Simulation summary

BaCdPF in P4/nmm, (100) surface, 8.6 Å film by HSE06@PBE => CBM depth below vacuum 2.29 eV
Ga5AlP4As2 in P3m1, trigonal by DFT (PBEsol) => calculated largest Eg near the Fermi energy 0.882 eV, calculated highest occupied to lowest unoccupied eigenvalue gap 0.882 eV